Simulation summary

Q: What does r2SCAN give for La2PdInO6 (space group P21/c)?
A: The paramagnetic Curie–Weiss temperature is -26 K.